First-principles data

Crystal, Symmetry, System, Theory, Remark, Result
FeZn2Al6, P-62m, -, HSE06, -, density of electronic states g(E) within roughly 0.4 eV on either side of the Fermi level 0.299 states/eV per atom
trigonal CrTa₂Se₄Te₂, P3m1, -, LDA, not the ground state; doubtful, density of electronic states g(E) within roughly 0.4 eV on either side of the Fermi level 0.650 states/eV per atom
Ge3Si11C2, P1, "neutral Si vacancy (site 6 of 11), 32-atom cell", r²SCAN, -, density of electronic states g(E) within roughly 0.4 eV on either side of the Fermi level 0.142 states/eV per atom
tetragonal Al₃Zn₄AuSr₂, P4̄m2, -, SG4, -, density of electronic states g(E) within roughly 0.4 eV on either side of the Fermi level 0.431 states/eV per atom
cubic In₃Na, Pm3̄m, "neutral In-site vacancy (V_In), 32-atom cell", r²SCAN, -, density of electronic states g(E) within roughly 0.4 eV on either side of the Fermi level 0.380 states/eV per atom
1T-platinum ditelluride, -, -, PBEsol+SOC, -, density of electronic states g(E) within roughly 0.4 eV on either side of the Fermi level 0.417 states/eV per atom
monoclinic PtLa₆Se₅, C2/m, "neutral O interstitial (Oᵢ), 36-atom cell", r2SCAN+rVV10, -, density of electronic states g(E) within roughly 0.4 eV on either side of the Fermi level 0.554 states/eV per atom
tetragonal Cu₃SbTe₄, I4̄2m, -, r²SCAN, -, density of electronic states g(E) within roughly 0.4 eV on either side of the Fermi level 0.353 states/eV per atom
tetragonal AgCuO₂, I4₁22, -, r²SCAN, -, density of electronic states g(E) within roughly 0.4 eV on either side of the Fermi level 0.503 states/eV per atom; Voigt–Reuss–Hill shear modulus 15.49 GPa; Young's modulus (Voigt–Reuss–Hill average) 44.83 GPa; mixing energy relative to AgO and CuO in the P42/mmc structure -1.271 meV/atom; isotropic Poisson ratio (VRH) 0.447
hexagonal RuZr₅Sb₃, P6₃/mcm, -, PBEsol, -, density of electronic states g(E) within roughly 0.4 eV on either side of the Fermi level 0.780 states/eV per atom
trigonal Zn₁₅Rh, P312, -, PBEsol, -, density of electronic states g(E) within roughly 0.4 eV on either side of the Fermi level 0.240 states/eV per atom
monoclinic In₃Rh₂La₂, C2/m, "Ga dopant on an In site (Ga_In) (next to 2 In, 6 La and 4 Rh), 8.33% Ga", r2SCAN+SOC, -, density of electronic states g(E) within roughly 0.4 eV on either side of the Fermi level 0.605 states/eV per atom